formula; space group; theory; ΔH_mix relative to CoAl (Pm-3m) and IrAl (Pm-3m) [meV atom⁻¹]
Co2IrAl3; P-3m1; DFT-PBEsol; 6.169